Calculated properties

Ti diffusion along the Σ7 (0001) twist grain boundary in hcp Ru / DFT (r2SCAN) (remark: this method missed its lab check) / sum of migration energy along [3-1-20] and any defect formation energy 3.36 eV / sum of migration energy along [-15-40] and any defect formation energy 3.36 eV / activation energy in the easiest direction minus the bulk value -1.70 eV / lowest grain-boundary diffusion activation energy relative to bulk, including the segregation energy -2.07 eV
Zn grain-boundary diffusion in fcc Rh along the Σ5 (310)[001] symmetric tilt boundary / RPBE (remark: the same calculation in r2SCAN missed its lab check) / sum of migration energy along [001] and any defect formation energy 1.96 eV
Si diffusion along the fcc Ir Σ3[1-10](111) STGB / DFT (PBEsol) (remark: the same calculation in r2SCAN missed its lab check) / sum of migration energy along [1-10] and any defect formation energy 3.28 eV / sum of migration energy along [11-2] and any defect formation energy 3.28 eV / activation energy in the easiest direction minus the bulk value -0.33 eV / lowest grain-boundary diffusion activation energy relative to bulk, including the segregation energy -0.46 eV
Mg diffusing along the Σ11 (113)[1-10] STGB of fcc Cu / RPBE (remark: the same calculation in r2SCAN missed its lab check) / sum of migration energy along [1-10] and any defect formation energy 1.17 eV / sum of migration energy along [33-2] and any defect formation energy 1.47 eV / activation energy in the easiest direction minus the bulk value -0.37 eV / lowest grain-boundary diffusion activation energy relative to bulk, including the segregation energy -0.58 eV